Formula & Symmetry & Theory & Remark & Calculated largest energy gap near the Fermi level [eV] & Calculated gap between the highest occupied and lowest unoccupied levels [eV] \\
\hline
sodium chromate & #63 & HSE06 & doubtful & 4.278 & 4.278 \\